Calculated properties

Crystal & System & Functional & Remark & Activation energy E$_{a}$ [eV] & Reverse reaction barrier relative to the adsorbed product state [eV] \\
\hline
hydroxylated α-cristobalite SiO$_{2}$(101) with 4.9 single silanols per nm² & reaction O-SiH2(NHtBu)* → O-SiH2(NH2)* + Me2C=CH2 (alkene elimination; following O-H* + SiH2(NHtBu)2 → O-SiH2(NHtBu)* + tBuNH2; the grafted Si is bonded to one O of the surface), 1.63 nm² cell & r2SCAN+rVV10 & not checked against measurements & 1.86 & 1.23 \\